We ran RPBE//rev-vdW-DF2 on the reaction Ru(Me-amd)2(CO)2* → Ru(Me-amd)2(CO)* + CO* on Ru(0001) precovered with 5.0 O per nm² (1.59 nm² cell, Me-amd: N,N'-dimethylacetamidinate) (remark: the clean surface was searched harder than the layer) and found that its transition-state destabilisation relative to the clean surface, both energies referenced to the gas (positive = less stable) is 1.25 eV.